{"compound": "gas-phase reaction Se(NH2)2 → Se(NH2) + NH2", "method": "r2SCAN-D4//PBE0-D3(BJ)", "remark": "not checked against measurements", "BDE at 298 K [kJ/mol]": 216.9}
{"compound": "gas-phase reaction GeMe3(nBu) → GeMe3 + nBu", "method": "CCSD(T)//PBE0-D3(BJ)", "BDE at 298 K [kJ/mol]": 330.0}
{"compound": "gas-phase reaction Zr(NMe2)4(CO) → Zr(NMe2)4 + CO", "method": "CCSD(T)//PBE0-D3(BJ)", "remark": "not checked against measurements", "BDE at 298 K [kJ/mol]": 11.0}
{"compound": "gas-phase reaction Si2H6 → SiH2(SiH3) + H", "method": "ωB97M(2)//PBE0-D3(BJ)", "BDE at 298 K [kJ/mol]": 374.3}
{"compound": "the gas-phase reaction AlH2(OtBu) → AlH2 + OtBu", "method": "CCSD(T)//PBE0-D3(BJ)", "remark": "not checked against measurements", "BDE at 298 K [kJ/mol]": 494.7}
{"compound": "gas-phase reaction ZnCl(NC4H8) → ZnCl + NC4H8", "system": "NC4H8: pyrrolidino", "method": "ωB97M-V//PBE0-D3(BJ)", "remark": "not checked against measurements; unsure, as CCSD(T) disagrees", "BDE at 298 K [kJ/mol]": 270.4, "Gibbs free energy of reaction at 298 K and 1 bar [kJ/mol]": 222, "Gibbs free energy of reaction at 500 K and 1 bar [kJ/mol]": 187, "Gibbs free energy of reaction at 700 K and 1 bar [kJ/mol]": 151}
{"compound": "gas-phase reaction Ag(allyl) → Ag + allyl", "method": "PBE0-D3(BJ)", "remark": "not checked against measurements", "BDE at 298 K [kJ/mol]": 114.2, "reaction entropy ΔSr (298 K, 1 bar) [J/(mol K)]": 109}
{"compound": "the gas-phase reaction BMe2(NC4H8) → BMe2 + NC4H8", "system": "NC4H8: pyrrolidino", "method": "ωB97M-V//PBE0-D3(BJ)", "remark": "not checked against measurements", "BDE at 298 K [kJ/mol]": 521.4, "Gibbs free energy of reaction at 298 K and 1 bar [kJ/mol]": 463, "Gibbs free energy of reaction at 500 K and 1 bar [kJ/mol]": 421, "Gibbs free energy of reaction at 700 K and 1 bar [kJ/mol]": 380}
{"compound": "gas-phase reaction Y(dmp)3 → Y(dmp)2 + dmp", "system": "dmp: 3-dimethylaminopropyl", "method": "ωB97M(2)//PBE0-D3(BJ)", "remark": "not checked against measurements; the functionals disagree widely", "BDE at 298 K [kJ/mol]": 345.1}
{"compound": "gas-phase reaction MnCp(CO)2(py) → MnCp(CO)(py) + CO", "system": "py: pyridine", "method": "r2SCAN-D4//PBE0-D3(BJ)", "remark": "this method missed its lab check; a ground state's spin is unsure", "BDE at 298 K [kJ/mol]": 195.5}
{"compound": "the gas-phase reaction ScPh3 → ScPh2 + Ph", "method": "ωB97M(2)//PBE0-D3(BJ)", "remark": "not checked against measurements", "BDE at 298 K [kJ/mol]": 352.4}
{"compound": "gas-phase reaction SnH3I → SnH2I + H", "method": "ωB97M(2)//PBE0-D3(BJ)", "BDE at 298 K [kJ/mol]": 308.3}